crystal & space group & case & functional & remark & result \\
\hline
bare (0001) surface of α-Al$_{2}$O$_{3}$ & - & recoil ejection of Al from the surface, outermost Al atom held by 3 Al-O bonds to the surface, recoil direction 50° from the outward normal with random open azimuth, 1.37 nm² cell, 0 K & r2SCAN+rVV10 on r2SCAN geometries & not checked against measurements & unrelaxed removal energy of neutral Al (all atoms fixed) 14.54 eV \\
ordered Hf$_{0.5}$Zr$_{0.5}$O$_{2}$ & Cmmm & W substituting for Hf & r2SCAN with HSE06 band edges & spin-orbit coupling matters here, and is left out; less sure for a partly filled d or f shell; a charge may not be stable; the carriers may be the host's own; the host's gap may be too narrow & (-1/-3) defect level above the top of the valence band 5.13 eV; (-1/-3) defect level below the bottom of the conduction band 0.17 eV \\
adsorbate-free Mo(110) & - & band of the antisymmetric C-H stretch of CH2 bonded to C and Ru (2 modes per cell) at the reacting site after the step Ru(dmbd)(CO)3 → Ru(dmbd)(CO)2* + CO* (dmbd = 2,3-dimethylbutadiene), supercell cross-section 1.1 nm² & rev-vdW-DF2 & not checked against measurements; the product may have lower forms & IR band intensity per simulation cell (electric field along the surface normal) 0.9 km/mol \\
interstitial O atom near the interface of an Al$_{2}$O$_{3}$ layer on Ge(001) & - & 0.6 Å into the Ge from interface 2, the lower (001) face of Ge against Al2O3, bonded to 2 Ge at charge 0, bonded to 1 Al + 2 Ge at charge -2 & DFT-HSE06 & one site in one model; one charge is only metastable; not converged with the cell's size; this method missed its lab check; includes rebonding & mass-weighted displacement ΔQ between charge states 0 and -2 12.0 amu^½ Å \\
amorphous indium-zinc oxide (1:2 In:Zn) & - & Zn atom (bonded to 4 O at 1.95 to 2.02 Å), defect-free, melt-quenched sample 5 & LAK on r2SCAN geometries & such values missed their lab check; a learned potential made the glass & ⁶⁷Zn NQCC (C_Q) -11.9 MHz \\
NiSi$_{2}$ & Fm$\bar{3}$m & Ca substituting for Si & RPBE on r2SCAN geometries & not checked against measurements & heat of solution of calcium (references: bulk Ca and bulk Si) 1.25 eV \\
(0001) face of beta-Si$_{3}$N$_{4}$ carrying 6.0 NH$_{2}$ sites and 6.0 NH sites per nm² & - & band of the antisymmetric N-H stretch of weakly hydrogen-bonded NH2 bonded to Si (3 modes per cell) at the reacting site before the step N-H* + Mo(NtBu)2(NMe2)2 → N-Mo(NtBu)2(NMe2)* + HNMe2, supercell cross-section 1.5 nm² & r2SCAN+rVV10 & - & average length of the bonds undergoing the stretching vibration 1.011 Å; interatomic force constant along the bond axis, from the Cartesian Hessian 41.8 eV/Å²; hydrogen-to-nitrogen distance in the hydrogen bond 2.24 Å \\
zirconium at the Σ7 (321)[$\bar{1}$11] symmetric tilt grain boundary in fcc rhodium & - & 1 solute atom per 0.81 nm² & DFT-PBEsol & the same calculation in r2SCAN missed its lab check & min E$_{seg}$ vs. substitutional solute in bulk Rh (E$_{seg}$ < 0: segregation favored) -0.46 eV \\